Computed values

BrGa₃Li₄O₁₂Si₃ sodalite by r2SCAN meta-GGA → atomic volume 14 Å³ per atom